r²SCAN run on Fe2WO6 (Pbcn) finished: ΘCW = -629 K
r²SCAN run on Pd₂NaK₃F₉ (P3̄m1, no. 164) finished: ΘCW = -35 K
r2SCAN+U run on Rb3NiO3 (C2/m) finished: ΘCW = 18 K
r²SCAN run on La6InSi2 (Immm) finished: ΘCW = 21 K
r²SCAN run on V3AuC (Pm-3m) finished: ΘCW = -217 K
r²SCAN run on Pt₂CoK₂S₄ (C2/m, no. 12) finished: ΘCW = -52 K
r2SCAN+U run on V₈BaO₁₆ (P1̄, no. 2) finished: ΘCW = 159 K
r2SCAN+U run on Mo₂YLaO₈ (I4̄, no. 82) finished: ΘCW = 6.7 K